Simulation summary

Crystal; Space group; System; Theory; Remark; Result
a Ge dangling bond (backed by three Ge) near the interface of GeO2 on Ge(001) (model 2); -; 0.0 Å into the Ge from interface 2; DFT-HSE06; "one site in one model; this method failed its lab check on Si and SiC"; "vertical charge transition level above the Ge VBM (charge 0 → -1) 0.44 eV; lattice relaxation energy following the vertical 0 → -1 transition 0.42 eV; vertical charge transition level above the Ge VBM (charge -1 → 0) -0.29 eV; lattice relaxation energy following the vertical -1 → 0 transition 0.30 eV; total mass-weighted displacement, 0/-1 4.5 amu^½ Å"
a parallel bilayer of WSe2 in AbA BcB stacking; -; at -4% biaxial strain, sites lettered from the bottom, anions in capitals; HSE06-D3(BJ) on r2SCAN+rVV10 geometries; not checked against measurements; ΔV (top vacuum − bottom vacuum) -31.7 mV
β-silicon nitride; -; Nb on the Si site, net spin 1 μB at charge 0 and 2 μB at charge -1; DFT-r2SCAN; such barriers missed their lab check, and real ones can be far lower; "nonradiative electron capture barrier in the Marcus approximation, charge state 0 before capture 0.24 eV; Marcus activation energy for hole capture by the defect in charge state -1 2.06 eV"
a-SiCN:H (39 at.% H, Si36N22C28H54); -; reaction Si-CH3 + HCl → Si-Cl + CH4 of one molecule with one Si-CH3 bond, at one 1.87 Å bond picked as typical, with the attacked Si bonded to 1 H and 3 C, and the leaving C to 3 H and 1 Si at angles of 105°, 113° and 114° to the bond; r2SCAN+rVV10; "barely checked against measurements; the glass is a bond-switching model; probably about 0.2 eV too low, to judge by coupled cluster on molecules; the highest of 2 saddles; a higher saddle may lie on the way"; "saddle-point energy (isolated molecule + pristine glass taken as zero) 0.99 eV; activation energy E_a from the lowest-energy pre-reaction state at the bond 1.60 eV"
gas-phase proton-transfer reaction TiCl4 + H2O2 → Ti(OOH)Cl3 + HCl; -; -; ωB97X-D3(BJ); -; "reacting Ti-Cl bond length in reactant 1 2.16 angstrom; Mayer bond order of the reacting Ti-Cl bond in the first reactant 1.20; Hirshfeld charge of Ti in the first reactant 0.42 e; H–O interatomic distance for the bond undergoing reaction in the second reactant 0.97 angstrom; Mayer bond order in reactant 2 of the H–O bond involved in the reaction 0.98"
the aqueous oxidation of the Si-H bond of Si(OSiH3)2(SiH3)-H (a cluster model of silicon's native oxide) by H2O2; -; 3 further explicit waters, etchant at 1 mol/L, multistep oxidation; PBE0-D3(BJ)/SMD//B3LYP-D4; "this method missed its lab check; in ωB97M-V/SMD it lies below a neighboring minimum, so is no barrier from that side"; Gibbs free energy of the first transition state (Si-O bond formation and H transfer) relative to the separated reactants at 25 °C 60.8 kJ mol⁻¹
amorphous InGaZnO4 (cooled at 270 K/ps); -; "In atom (with a share of the trapped electrons; neighbours O at 2.26, 2.41, 2.52 and 2.54 Å; nearest metal In at 3.18 Å; 2.66 Å from the defect) at interstitial H (charge -1; as a hydroxyl; nearest metals Zn at 2.6 Å, In at 2.7 Å, In at 2.7 Å, In at 2.7 Å and In at 2.9 Å)"; LAK ΔSCF on r2SCAN geometries; "not checked against measurements; a learned potential made the glass; it may ionize in a larger cell; metals trap two of the electrons, and in HSE06 such forms are almost never as stable as charge +1; without the cell's charged background, about 0.2 eV higher per unit of positive charge"; core-electron binding energy shift ΔCEBE of In 3d from the In mean in the defect-free film -0.80 eV
gas-phase dissociative ionization e⁻ + SnCl2(NMe2) → SnCl2⁺ + NMe2 + 2 e⁻; -; -; B2GP-PLYP-D3(BJ)//ωB97X-D3(BJ); not checked against measurements; thermodynamic threshold energy at 0 K 11.03 eV
O vacancy with added N near the amorphous HfO2/amorphous InGa3Zn2O8 interface; -; 0.2 Å into the amorphous HfO2 from interface 1; HISS; "one site in one model; includes a wider rearrangement of the stack; a lower structure may be missing; not checked against measurements"; "binding energy of N relative to a free N atom (positive if bound), charge state +2 before and after binding 2.46 eV; energy required to remove the N atom to a free atom, with the Fermi level at the CBM of amorphous InGa3Zn2O8 3.67 eV"
excess nitrogen atom in a-TaN; -; in one cell, at the most stable site, with nearby atoms Ta 2.05, Ta 2.07, Ta 2.16, Ta 2.22, Ta 2.34 Å away; DFT-r2SCAN; "a most stable site has a host atom moved to another place, and a lower one may have been missed; a learned potential made the glass"; "Bader effective charge of N -1.59 e; approximate partial volume of N 3.0 Å³; largest shift in a host atom's position (one nitrogen atom) 2.14 angstrom"
the gas-phase dissociative electron attachment e⁻ + Mo(NtBu)2(NMe2) → Mo(NtBu)(NMe2)⁻ + NtBu; -; -; r2SCAN-D4//ωB97X-D3(BJ); not checked against measurements; thermodynamic threshold energy at 0 K 4.25 eV
gas-phase dissociation GeMe3(O2CH) → GeMe3 + O2CH; -; -; PBE0-D3(BJ)//ωB97X-D3(BJ); not checked against measurements; bond dissociation energy at 0 K 4.37 eV
gas-phase bond cleavage of the GeN cation yielding Ge + N⁺; -; parent molecule: germanium mononitride; ωB97M-V//ωB97X-D3(BJ); "not checked against measurements; an atom's spin-orbit lowering may be too small"; dissociation energy at 0 K 8.80 eV
reaction Mo((CH3)3CN)2(N(CH3)2)2* → Mo((CH3)3CN)2(N(CH3)2)* + N(CH3)2* on Mo(110) precovered with 4.6 O per nm²; -; 1.75 nm² cell; harmonic transition-state theory on RPBE//rev-vdW-DF2; may be too fast, as any rise to the separated fragments isn't counted; decadic logarithm of the reactive sticking coefficient at 300 °C in the absence of blocking by the layer -19.1
acid dissociation [NbO(C3H2O4)(OH)(H2O)2] ⇌ [NbO(C3H2O4)(OH)2(H2O)]⁻ + H⁺ in water; -; ligand, in any protonation state: malonate; LC-ωPBE-D3(BJ)/SMD//B3LYP-D4 with no outer waters and a literature proton hydration energy; "the same calculation in ωB97M-V/SMD missed its lab check; the method's mean absolute error on like measurements is 4.1 log units"; pKa (25 °C) -0.3
crystalline CuCl2; C2/m; etch reaction CuCl2(s) + 2 CH3OH(g) → Cu(OCH3)2(g) + 2 HCl(g); RPBE//r2SCAN+rVV10; only r2SCAN+rVV10 has a lab check's verdict; overall reaction energy, normalized per atom removed 1.87 eV